{"compound": "Ba2ZrSnO6", "space_group": "P4/mmm", "system": "+1% biaxial strain in the (001) plane, other dimensions held", "method": "rSCAN", "average electron effective mass [m₀]": 0.32}
{"compound": "B-Ta2O5", "space_group": "C2/c", "system": "under biaxial strain of +1.2% in the (001) plane", "method": "PBEsol", "remark": "doubtful", "average electron effective mass [m₀]": 2.09}
{"compound": "Sc2AlGaSiO8", "space_group": "Cm", "system": "+2% biaxial strain in the (010) plane", "method": "PBEsol", "average electron effective mass [m₀]": 0.92}
{"compound": "TiSnPb2O6", "space_group": "Pmm2", "method": "PBE", "average electron effective mass [m₀]": 0.81}
{"compound": "MgCd2HgS4", "space_group": "Amm2", "method": "PBE", "average electron effective mass [m₀]": 0.11}
{"compound": "GeSi5C6", "space_group": "P3m1", "system": "on the lattice of SnSi5C6", "method": "PBE", "average electron effective mass [m₀]": 0.44}
{"compound": "Ge2SiN4", "space_group": "Cc", "system": "+1.5% biaxial strain in the (100) plane", "method": "LDA", "average electron effective mass [m₀]": 0.31}
{"compound": "V2NbTaO10", "space_group": "Amm2", "system": "biaxially strained by +3% in the (001) plane, cell otherwise fixed", "method": "PW91", "remark": "doubtful", "average electron effective mass [m₀]": 1.21}